Calculated properties

LiSrSb [Pnma, orthorhombic] / HSE06 / computed least direct gap 1.18 eV / computed band gap with spin-orbit coupling 1.00 eV